AM05 predicts that Cd2Ag4Si2SeS7 in Pm (remark: doubtful: it includes the strain energy of another functional's geometry) has an energy of mixing ΔE_mix (reference states: Ag2CdSiS4 and Ag2CdSiSe4, both in space group Pmn21) of 3.566 meV/atom.